Calculated properties

[DFT-r2SCAN] cubic copper zirconium telluride Cu4ZrTe4 (space group P-43m): volumetric mass density = 6.33 g cm⁻³, formation energy with respect to competing phases = 58 meV per atom, cohesive energy (E_coh) = 3.74 eV atom⁻¹